Simulation summary

Q: What does vdW-DF-C09 give for intermetallic Ti4FeCoIn2 (P-1) (remark: doubtful: it includes the strain energy of another functional's geometry)?
A: The formation energy referenced to the C2/m phases of Ti2CoIn and Ti2FeIn is 2.967 meV per atom.